compound & system & method & remark & energy with respect to bulk rutile (P42/mnm) and gas-phase H$_2$O at 0 K [meV per cation] & relative energy of the corresponding bulk phase (bulk rutile, P42/mnm, taken as zero) [meV per cation] \\
\hline
a free-standing (001) film of 6 cation layers cut from anatase (I41/amd) TiO2 & 2×2 cell, with 3 H2O taken up on each face per 57 Å² cell & LDA on r2SCAN+rVV10 geometries & not checked against measurements; these methods wrongly put other TiO2 phases below rutile & -31.1 & -35.8 \\